First-principles data

We ran GGA-PBEsol on the (100) face of ZrNbNO3 [P21] (10.0 Å thick film) and found that its surface energy is 1.3 J/m2. We ran TM on a neutral vacancy on the indium sublattice (V_In) (3-fold site) in IrIn3 [Cmcm] (in the indium-rich limit, using a cell of 24 atoms) (remark: doubtful: it includes the strain energy of another functional's geometry) and found that its defect formation enthalpy ΔH_f is 2.0 eV.